Formula & Space group & Functional & Remark & Mixing enthalpy with respect to Pc Hg$_{3}$ZnTe$_{4}$ and Pc Hg$_{3}$CdTe$_{4}$ [meV/atom] \\
\hline
CdHg$_{6}$Te$_{8}$Zn & P1, no. 1 & HSEsol & doubtful: it includes the strain energy of another functional's geometry & 0.584 \\